Computed values

CaSb$_4$Te$_7$ (space group P$\bar{3}$m1, #164) | HSE06 + SOC | a-axis Seebeck coefficient α$_a$ (undoped, T = 300 K): -38 uV/K | a-axis Seebeck coefficient α$_a$ (undoped, T = 600 K): -37 uV/K | a-axis Seebeck coefficient α$_a$ (undoped, T = 900 K): -17 uV/K | c-axis Seebeck coefficient α$_c$ (undoped, T = 300 K): 427 uV/K | c-axis Seebeck coefficient α$_c$ (undoped, T = 600 K): 398 uV/K
Bi$_3$CuS$_5$ (space group C2/m, #12) | HSE06 + SOC | S (undoped, third-best conducting axis, 900 K): -19 uV/K
Sr$_3$In$_5$ (space group Cmcm, #63) | HSE06 + SOC | thermoelectric power of the undoped crystal parallel to the b axis at 600 K: 7 uV/K
BiSc3S6 (space group P21/m) | HSE06 + SOC | S (undoped, highest-σ direction, 900 K): 238 uV/K
IrS$_2$ (iridium disulfide) (space group Pnma, #62) | HSE06 + SOC | thermopower S (undoped, T = 600 K): 76 uV/K
GeSbTe$_3$ (space group R$\bar{3}$, #148) | HSE06 + SOC | c-axis Seebeck coefficient α$_c$ (undoped, T = 300 K): 59 uV/K
PbCN$_2$ (lead cyanamide) (space group Pnma, #62) | r2SCAN + SOC | thermopower S (undoped, T = 900 K): -237 uV/K
BaCu$_2$P$_4$ (space group Fddd, #70) | r2SCAN + SOC (remark: The undoped crystal's own electrons and holes change the coefficient by 10 μV/K or more up to 10²¹ per cm³ at 300 K, up to 10²¹ at 600 K and up to 10²¹ at 900 K, and the second set's often at heavier doping and lower temperature too. Those values, of which some even have their sign reversed, hang on the overlap, and on giving electrons and holes the same relaxation time. r2SCAN can close a real gap. HSE06 gives these bands no gap) | thermoelectric power of the undoped crystal parallel to the b axis at room temperature: -1 uV/K | thermoelectric power of the undoped crystal parallel to the b axis at 600 K: 5 uV/K
BiPdSbO$_6$ (space group P$\bar{3}$1c, #163) | r2SCAN + SOC (remark: The undoped crystal's own electrons and holes change the coefficient by 10 μV/K or more up to 10¹⁸ per cm³ at 900 K, and the second set's often at heavier doping and lower temperature too. Those values hang on the gap, and on giving electrons and holes the same relaxation time. r2SCAN usually makes a gap too narrow. HSE06 gives these bands a gap of 2.10 eV) | thermopower S (undoped, T = 600 K): -111 uV/K
MgTiN$_2$ (space group R$\bar{3}$m, #166) | r2SCAN + SOC (remark: The undoped crystal's own electrons and holes change the coefficient by 10 μV/K or more up to 10¹⁸ per cm³ at 600 K and up to 10¹⁹ at 900 K, and the second set's often at heavier doping and lower temperature too. Those values hang on the gap, and on giving electrons and holes the same relaxation time. r2SCAN usually makes a gap too narrow. HSE06 gives these bands a gap of 1.27 eV) | thermopower S (undoped, T = 300 K): -48 uV/K
ordered Bi$_2$Se$_{1.5}$S$_{1.5}$ (space group Pmc2$_1$, #26) | HSE06 + SOC | thermoelectric power of the undoped crystal parallel to the b axis at 600 K: -128 uV/K | thermoelectric power of the undoped crystal parallel to the b axis at 900 K: -145 uV/K
Ba$_2$ZnAsN (space group P2$_1$/m, #11) | HSE06 + SOC | S (undoped, highest-σ direction, 600 K): 796 uV/K | zero-doping Seebeck coefficient at 600 K in the second most conductive principal direction: -560 uV/K | S (undoped, third-best conducting axis, 600 K): -456 uV/K
AsTeSe$_3$ (space group P2$_1$/m, #11) | HSE06 + SOC | thermopower S (undoped, T = 300 K): 3 uV/K | thermopower S (undoped, T = 600 K): 5 uV/K | thermopower S (undoped, T = 900 K): 6 uV/K
Nb$_2$PdS$_5$ (space group C2/m, #12) | r2SCAN + SOC (remark: The undoped crystal's own electrons and holes change the coefficient by 10 μV/K or more up to 10²¹ per cm³ at 300 K, up to 10²¹ at 600 K and up to 10²¹ at 900 K, and the second set's often at heavier doping and lower temperature too. Those values, of which some even have their sign reversed, hang on the overlap, and on giving electrons and holes the same relaxation time. r2SCAN can close a real gap) | zero-doping Seebeck coefficient at 900 K in the second most conductive principal direction: 2 uV/K
Ge$_3$As$_2$P (space group C2/m, #12) | r2SCAN + SOC (remark: The undoped crystal's own electrons and holes change the coefficient by 10 μV/K or more up to 10¹⁸ per cm³ at 600 K and up to 10¹⁹ at 900 K, and the second set's often at heavier doping and lower temperature too. Those values hang on the gap, and on giving electrons and holes the same relaxation time. r2SCAN usually makes a gap too narrow. HSE06 gives these bands a gap of 0.98 eV) | S (undoped, highest-σ direction, 300 K): 809 uV/K | zero-doping Seebeck coefficient at room temperature in the second most conductive principal direction: -444 uV/K
Mg$_2$Ir$_5$B$_2$As (space group P4/mbm, #127) | r2SCAN + SOC (remark: The undoped crystal's own electrons and holes change the coefficient by 10 μV/K or more up to 10²¹ per cm³ at 300 K, up to 10²¹ at 600 K and up to 10²¹ at 900 K, and the second set's often at heavier doping and lower temperature too. Those values, of which some even have their sign reversed, hang on the overlap, and on giving electrons and holes the same relaxation time. r2SCAN can close a real gap) | a-axis Seebeck coefficient α$_a$ (undoped, T = 300 K): -6 uV/K | a-axis Seebeck coefficient α$_a$ (undoped, T = 600 K): -9 uV/K | a-axis Seebeck coefficient α$_a$ (undoped, T = 900 K): -8 uV/K